{"formula": "Na2Ge4O9", "sg": "Pca21, No. 29", "xc": "SevenNet-0 (machine-learned potential)", "formation energy [eV/atom]": -1.73}